Calculated properties

Q: What does r2SCAN+rVV10 give for Cs2SeI6 (Fm-3m)?
A: The nearest neighbours (Se–I) is 2.82 Å and the nearest neighbours (Cs–I) is 4.05 Å.